Calculated properties

At the PBE level, titanium nitride (lattice parameters set to TiC values) shows a mean distance to the nearest neighbour of 2.166 Å and a mean distance from the N site to its 6 nearest neighbours of 2.166 Å.
According to PBE, AlAg [C2/m, No. 12] (+1% equibiaxial strain in (100), other strain components zero) has a mean distance to the nearest neighbour of 2.790 Å, a shortest distance from Ag to its first shell of neighbours of 2.790 Å and a longest distance from Ag to its first shell of neighbours of 3.036 Å.
At the PBEsol level, CrTiCN [Pmmm] (+1.5% shear strain between [010] and [001]) shows a mean distance to the nearest neighbour of 2.065 Å, a shortest distance from Cr to its first shell of neighbours of 2.065 Å and a longest distance from Cr to its first shell of neighbours of 2.103 Å.
At the PBEsol level, PtPdSi₂ [P2₁/m, No. 11] (-1.5% strain along the [100] axis, no transverse cell relaxation) shows a mean distance to the nearest neighbour of 2.415 Å, a shortest distance from Pt to its first shell of neighbours of 2.421 Å and a longest distance from Pt to its first shell of neighbours of 2.904 Å.